compound & symmetry & system & theory & remark & result \\
\hline
rock-salt YAs & Fm-3m & - & TPSS & - & density of states within about 0.2 eV of the Fermi level 0.107 states/eV per atom \\
gold dioxide & No. 63 & ε$_{biax}$ = +3% in the (001) plane & rev-vdW-DF2 & - & density of states within about 0.2 eV of the Fermi level 0.766 states/eV per atom \\
ScB$_3$N$_4$ & No. 25 & using the AlB$_3$N$_4$ cell parameters & PBE+D3(BJ) & - & density of states within about 0.2 eV of the Fermi level 0.210 states/eV per atom \\
NbSnSe4 & - & sheet & PBEsol & - & density of states within about 0.2 eV of the Fermi level 0.438 states/eV per atom \\
HS & No. 186 & - & r²SCAN+rVV10 & - & density of states within about 0.2 eV of the Fermi level 0.450 states/eV per atom; mean Fermi velocity 6.448 10⁵ m/s; energy relative to the P41212 structure 431.3 meV/atom \\
tetragonal chromium monoboride & - & uniaxially strained by -1.5% along [100], zero transverse strain & PBE & - & density of states within about 0.2 eV of the Fermi level 0.500 states/eV per atom \\
tantalum disilicide & No. 139 & - & PBE+SOC & - & density of states within about 0.2 eV of the Fermi level 0.272 states/eV per atom; mean Fermi velocity 7.533 10⁵ m/s \\
ZrRuSi$_2$ & No. 31 & - & r²SCAN+rVV10 & - & density of states within about 0.2 eV of the Fermi level 0.477 states/eV per atom \\
AuCuCd2Si2 & F222, #22 & - & PBEsol & - & density of states within about 0.2 eV of the Fermi level 0.352 states/eV per atom \\
Pt$_2$ZnSn & No. 216 & at 12 gigapascals & PBE & - & density of states within about 0.2 eV of the Fermi level 0.432 states/eV per atom; mean Fermi velocity 7.776 10⁵ m/s \\
strontium iron niobate & No. 123 & - & PBEsol & - & density of states within about 0.2 eV of the Fermi level 0.280 states/eV per atom; spin polarisation near the Fermi level -41.19 %; largest spin moment on one atom 2.830 μB \\
MoReS2Se2 & P3m1 & - & LDA & - & density of states within about 0.2 eV of the Fermi level 0.447 states/eV per atom \\
WGeSi & I4mm & - & PBEsol & - & density of states within about 0.2 eV of the Fermi level 0.158 states/eV per atom; mean Fermi velocity 5.013 10⁵ m/s \\
platinum monogermanide & No. 186 & - & PBE & - & density of states within about 0.2 eV of the Fermi level 0.537 states/eV per atom \\
Re$_3$Rh$_5$ & No. 25 & - & LDA & - & density of states within about 0.2 eV of the Fermi level 0.913 states/eV per atom \\
NaCl-type iron mononitride & - & - & PBEsol & not the ground state & density of states within about 0.2 eV of the Fermi level 1.264 states/eV per atom; mean Fermi velocity 2.948 10⁵ m/s; spin polarisation near the Fermi level -48.80 % \\
trisodium antimonide & No. 25 & uniaxial [010] strain of +1.6% & r2SCAN & doubtful & density of states within about 0.2 eV of the Fermi level 0.213 states/eV per atom; mean Fermi velocity 7.035 10⁵ m/s \\
Pd$_4$SiGe$_3$ & No. 107 & uniaxial [100] strain of -0.8% & WC & - & density of states within about 0.2 eV of the Fermi level 0.263 states/eV per atom; energy relative to the unstrained cell 0.607 meV/atom; uniaxial stress, positive in tension -1.624 GPa \\
TaWCo$_6$ & No. 123 & using the TaWRu$_6$ cell parameters & PBEsol & - & density of states within about 0.2 eV of the Fermi level 0.846 states/eV per atom; spin polarisation near the Fermi level -72.18 %; largest spin moment on one atom 0.726 μB \\
Ni6Ge2P & P-62m & +2% biaxial strain in the (0001) plane, other dimensions held & LDA & - & density of states within about 0.2 eV of the Fermi level 0.229 states/eV per atom; energy relative to the unstrained cell 13.58 meV/atom; mean in-plane stress, positive in tension 9.107 GPa \\
TaNbN2 & Pmm2 & - & SCAN & - & density of states within about 0.2 eV of the Fermi level 0.046 states/eV per atom \\
AgC$_6$ & No. 191 & - & r²SCAN+SOC & - & density of states within about 0.2 eV of the Fermi level 0.119 states/eV per atom \\
Sc$_2$GaAl & No. 65 & using the Ti$_2$GaAl cell parameters & LDA & - & density of states within about 0.2 eV of the Fermi level 0.762 states/eV per atom; mean Fermi velocity 3.282 10⁵ m/s \\
ZrNbC$_2$ & No. 166 & - & PBEsol & - & density of states within about 0.2 eV of the Fermi level 0.316 states/eV per atom; mean Fermi velocity 6.309 10⁵ m/s \\
Nb2W3 & Fmmm & +3% biaxial strain in the (001) plane & PBE & - & density of states within about 0.2 eV of the Fermi level 0.551 states/eV per atom \\
ReMoO$_6$ & No. 99 & - & PBE & - & density of states within about 0.2 eV of the Fermi level 0.167 states/eV per atom \\
Ga2Al2N3P & Cm & +1.2% uniaxial strain along [010] & PBE & - & density of states within about 0.2 eV of the Fermi level 0.018 states/eV per atom; energy relative to the unstrained cell 1.155 meV/atom; uniaxial stress, positive in tension 2.426 GPa \\
MoGeSi & No. 107 & - & LDA & - & density of states within about 0.2 eV of the Fermi level 0.153 states/eV per atom; mean Fermi velocity 4.197 10⁵ m/s \\
Ni3Pt & Pm-3m & on the lattice of Ni3Fe & PW91 & - & density of states within about 0.2 eV of the Fermi level 1.563 states/eV per atom; spin polarisation near the Fermi level -47.84 %; largest spin moment on one atom 0.546 μB \\
TiTaAl$_6$ & No. 65 & +3% equibiaxial strain in (001), other strain components zero & LDA & - & density of states within about 0.2 eV of the Fermi level 0.301 states/eV per atom; energy relative to the unstrained cell 26.95 meV/atom; mean in-plane stress, positive in tension 8.974 GPa \\
Ti$_4$VCN$_4$ & No. 160 & - & PW91 & - & density of states within about 0.2 eV of the Fermi level 0.466 states/eV per atom \\
HfN & P63/mmc & - & PBE & - & density of states within about 0.2 eV of the Fermi level 0.354 states/eV per atom; mean Fermi velocity 5.757 10⁵ m/s \\